Compound; Case; Functional; Remark; Stable charge with the Fermi level at the VBM of β-Ga2O3 [e]; Stable charge with the Fermi level at the CBM of β-Ga2O3 [e]
H-decorated V_O near the interface between amorphous SiO2 and the (-201) face of β-Ga2O3; 1.0 Å into the β-Ga2O3 from interface 1; HISS; "one site in one model; shallow levels aren't counted; the passivant doesn't stay bonded at the defect; its depth differs with its charge"; 3; 1